Simulation summary

formula	system	functional	remark	initial-state contribution to the O 1s binding energy shift from the average over O atoms in the defect-free film [eV]	initial-state O 1s core-level shift (CLS) from the same atom's binding energy in the pristine structure [eV]
amorphous InGaZnO4	O atom (bonded to 1 In, 2 Ga and 1 Zn; 3.46 Å from the defect) at interstitial H (charge +1; as a hydroxyl; nearest metals Ga at 2.6 Å, In at 2.6 Å, Zn at 2.6 Å, Zn at 2.9 Å and Ga at 3.2 Å)	r2SCAN	not checked against measurements; a learned potential made the glass; includes a lasting rearrangement of the glass; without the cell's charged background, about 0.2 eV higher per unit of positive charge; with the core hole its sign may differ	-0.49	-0.23